Simulation summary

the zinc cadmium telluride ZnCd5Te6 in P31m (-1% biaxial strain in the (0001) plane) was studied in Stillinger-Weber (force field), where its energy relative to the unstrained cell equals 1.734 meV/atom and its mean in-plane stress, positive in tension equals -0.847 GPa.
Within GLLB-SC, InGaSe2 in P3m1 (+1.5% biaxial strain in the (0001) plane, other dimensions held) is found to have a hole mass (harmonic mean over directions) of 0.272 m_e.
Within SevenNet-0+D3(BJ) (machine-learned potential), CsPbBr2Cl in P4/mmm (+1.6% biaxial strain in the (100) plane) is found to have a volume of 41 Å³ per atom.
Within DFT-PBE, Al1 C4 Si1 Ti6 in P-6m2 (at 4 GPa) is found to have a density of states within about 0.4 eV of the Fermi level of 0.310 states/eV per atom.